First-principles data

Te (tellurium) (space group Pm-3m), C2/m starting geometry | LDA (VWN) | density of states within about 0.2 eV of the Fermi level 0.601 states/eV per atom | mean Fermi velocity 15.37 10⁵ m/s